DFT results

According to rVV10, YSeI in Pmmn (-2% biaxial strain in the (001) plane) has an energy relative to the unstrained structure of 7.088 meV per atom and a mean in-plane stress (negative in compression) of -1.614 GPa.
According to DFT-HSE06, Ga₆InAs₅Sb₂ in Imm2, orthorhombic ((001)-plane biaxial strain: +2%, cell clamped out of plane) has a calculated band gap of 0.29 eV.
According to MS-B86bl, AuPdZr₄ in I422, tetragonal has a formation energy from the elements of -0.51 eV/atom.
According to DFT-HSE06, HfZrAg in P4/nmm has a calculated band gap of 0.00 eV.
At the DFT-PBEsol level, ordered In₀.₄Ga₀.₄Al₀.₂As in I4̄m2, tetragonal ((001)-plane biaxial strain: +1.6%, cell clamped out of plane) (remark: without LO-TO splitting) shows a highest Γ-point phonon frequency of 344 1/cm.
According to MACE-MPA-0 (machine-learned potential), YLa₂O₃ in P3̄m1, trigonal (biaxial ε_∥ = -1.2%, (0001) plane) has an average volume per atom of 15.7 A^3/atom.
According to DFT (LDA), ScAl2N3 in Imm2 has a calculated E_g^dir of 2.511 eV.
At the SCAN level, TaLiNa₂SSe₃ in Cm, monoclinic (remark: doubtful: it includes the strain energy of another functional's geometry) shows a formation energy from the elements of -1.16 eV/atom.
When SnTe (Fm-3m) at ambient pressure is measured, the density is 6.45 g/cm³ (298 K). At the r2SCAN+rVV10 level, SnTe (tin(II) telluride) in Pnma, orthorhombic (at p = 4 GPa) shows a unit cell dimension a of 11.85 Å, a length of lattice vector b of 4.322 Å, a lattice parameter c of 4.483 Å, a D_calc of 7.127 g/cm³, a mean nearest-neighbor separation of 2.915 Å and a shortest Sn nearest-neighbour distance of 2.915 Å.
At the DFT-r2SCAN level, Ni₂LuLa₂ in Cmmm, orthorhombic shows a room-temperature resistivity of 68.4 μΩ-cm.
According to DFT-PBEsol, Zn₃CdCsAs₃ in Pmm2, orthorhombic has an average volume per atom of 23.7 A^3/atom.
According to rVV10, GaPSe₄ in P4̄2c, tetragonal has an incompressibility of 19 GPa.